Computed values

- tetragonal Hf₂Si (space group No. 140), Al substitutional on Si, 1 out of 8: GGA-PBEsol density of states within about 0.4 eV of the Fermi level 0.549 states/eV per atom
- Ta2Nb2CN3 (space group P-3m1): r2SCAN meta-GGA energy of formation -0.97 eV/atom
- TaRh (space group P4/mmm), (101) surface, 4.6 Å film: HISS+SOC (remark: doubtful: it includes the strain energy of another functional's geometry) surface energy 2.48 J/m2
- rhombohedral As₃Se₄ (space group No. 166), nanosheet, 1 ML: vdW-DF3-opt1 energy of formation 0.00 eV/atom
- monoclinic Sn₅GeSi₄ (space group No. 8): r2SCAN meta-GGA computed widest gap near the Fermi level 0.546 eV, computed gap between filled and empty levels 0.546 eV
- Ta3Al2C (space group P4132), N substituting for C, 1 in 4: HSE06 hybrid DFT (remark: doubtful) substitution energy -1.02 eV
- LaIr2GaGe (space group P4/nmm): HISS density of states within about 0.4 eV of the Fermi level 0.441 states/eV per atom
- Mg₂Sc₂MnS₆, film, in (110) orientation,, ~10 Å thick, indexed on the ordered crystal's axes, outermost S replaced by Te: GGA-PBEsol net moment 0.45 μB/atom